Task: estimate the hybrid DFT (HSE06) result for LuMn₂Sb₂ in P-3m1.
Answer: calculated band gap 0.0 eV